## ferroelectric strontium bismuth tantalate, iridium at the bismuth position
HSE results
distance from the Ir atom to its nearest neighbour, O (charge +6): 1.67 Å
displacement of the Ir atom from the lattice site (charge +6): 1.28 Å
distance from the Ir atom to its nearest neighbour, O (charge +4): 1.66 Å
displacement of the Ir atom from the lattice site (charge +4): 0.58 Å
distance from the Ir atom to its nearest neighbour, O (charge +3): 1.69 Å
displacement of the Ir atom from the lattice site (charge +3): 0.64 Å